DFT results

When the etch step (*O)2SiF2 + Cl2(g) → (*O)SiClF2 + *OCl (Cl2 breaking the Si-O back bond) on (0001) surface of α-quartz SiO2 with 9.7 F per nm² (1.44 nm² cell) is calculated with HSE06-D3(BJ)//r2SCAN+rVV10 (remark: r2SCAN+rVV10 missed its lab check on barriers; a lower path may exist), the activation energy from the adsorbed state is 2.97 eV, the apparent activation barrier relative to the separated reactants is 2.77 eV, the activation energy of the reverse reaction is 0.81 eV and the effective barrier, defined as the largest rise from any state to a later state is 2.97 eV.